- orthorhombic SrPdAuGa2 in Cmme: DFT-LDA average DOS within approximately ±0.4 eV of the Fermi level 0.490 states/eV per atom
- orthorhombic CaTi2O4 in Cmcm, point defect Cd_Ti, 1 of 12 replaced: r2SCAN meta-GGA average DOS within approximately ±0.4 eV of the Fermi level 0.392 states/eV per atom
- orthorhombic ScPtAl in Pnma: r²SCAN+SOC average DOS within approximately ±0.4 eV of the Fermi level 0.482 states/eV per atom
- tetragonal U2Ir2In in P4/mbm: PBEsol+SOC average DOS within approximately ±0.4 eV of the Fermi level 1.919 states/eV per atom, max. atomic spin moment ms 0.404 μB, highest atom-resolved orbital moment mL in absolute value 0.701 μB
- tetragonal SrLa2AlO in P4/mmm, neutral point defect Vac_La, periodic cell with 30 atoms: DFT (PBEsol) average DOS within approximately ±0.4 eV of the Fermi level 0.621 states/eV per atom
- monoclinic ordered FeSc2Si0.5Ge1.5 in Cm: HISS average DOS within approximately ±0.4 eV of the Fermi level 0.362 states/eV per atom, spin polarisation in the vicinity of the Fermi level 29.12 %, max. atomic spin moment ms 2.743 μB
- Zr2Ti4CrN7 in I4/mmm, Mn substituting for Ti (site 1 of 2), 25% Mn: r²SCAN+rVV10 (remark: not the ground state) average DOS within approximately ±0.4 eV of the Fermi level 0.347 states/eV per atom, spin polarisation in the vicinity of the Fermi level 3.33 %, total spin moment ms of the cell 6.899 μB, max. atomic spin moment ms 3.832 μB
- Ta2Se in P4/nmm, Ge substituting for Ta (13-fold site), 6.25% Ge: SCAN+rVV10 average DOS within approximately ±0.4 eV of the Fermi level 0.461 states/eV per atom
- L12 MnPd3: MVS average DOS within approximately ±0.4 eV of the Fermi level 0.735 states/eV per atom, spin polarisation in the vicinity of the Fermi level -24.94 %, max. atomic spin moment ms 4.168 μB; vs measured: MnPd3 (long-period Cu3Au-type superlattice, I4/mmm): ordered moment 4.1 μB (powder, for Mn, neutron diffraction)
- monoclinic Y6AsN2S2 in C2/m: r²SCAN+D3(BJ) average DOS within approximately ±0.4 eV of the Fermi level 0.359 states/eV per atom
- monoclinic Ga3B5N4As4 in Cm, neutral point defect Vac_N (site 1 of 4), periodic cell with 32 atoms: r2SCAN meta-GGA average DOS within approximately ±0.4 eV of the Fermi level 0.092 states/eV per atom
- hR24-WB3 in R-3m, substitutional vanadium impurity at the tungsten site, x_V = 25%: TPSS average DOS within approximately ±0.4 eV of the Fermi level 0.112 states/eV per atom
- ZrAgCu in P-6m2, neutral Zr vacancy, 36-atom cell: GAM average DOS within approximately ±0.4 eV of the Fermi level 0.724 states/eV per atom
- HfTaSe in P4/nmm, W substituting for Ta, 1 in 8: optB86b-vdW average DOS within approximately ±0.4 eV of the Fermi level 0.524 states/eV per atom
- orthorhombic Ta2NbW5 in Pmm2, neutral point defect Vac_W (site 2 of 3), periodic cell with 32 atoms: DFT-LDA average DOS within approximately ±0.4 eV of the Fermi level 0.867 states/eV per atom
- tetragonal Y2PdAg in P4/mmm, neutral point defect Pd_Y, periodic cell with 32 atoms: DFT (PBEsol) average DOS within approximately ±0.4 eV of the Fermi level 0.678 states/eV per atom